Zn2NCl (Pna21, #33) by PBE -> net moment 0.00 μB/atom
ZrMnSi (Pnma, #62) by r2SCAN -> net moment 0.00 μB/atom